DFT results

- ordered Ge₀.₅Si₀.₅BiCl (Pmm2): r²SCAN+D3(BJ) theoretical energy gap 0.00 eV
- Ni4GeSi3 (Pm), +0.75% uniaxial strain along [001]: DFT-PBEsol theoretical energy gap 0.00 eV
- ordered MoS₀.₅Se₁.₅, 2D sheet, uniaxial ε = +1.6% along the shortest lattice translation: HSE06@PBE theoretical energy gap 2.07 eV
- Au2S (Pn-3m): GW (G0W0@PBE) theoretical energy gap 2.91 eV
- α-cristobalite-like CO₂, (001) plane strained biaxially by -3.6%: HSE06@PBE theoretical energy gap 9.10 eV
- C1 N1 Nb1 Ta1 (P4/mmm), +2.4% biaxial strain parallel to (100), zero out-of-plane strain: LAK theoretical energy gap 0.00 eV
- H6 La1 O6 Y1 (P6̄), (0001) plane strained biaxially by -2.4%: DFT-r2SCAN theoretical energy gap 4.36 eV
- spinel LiV₂O₄, (001) plane strained biaxially by -0.75%: DFT-r2SCAN theoretical energy gap 0.00 eV